Computed values

hybrid DFT (HSE06) predicts that V5Au (Cmmm) has a DOS within ~0.4 eV of EF of 0.668 states/eV per atom.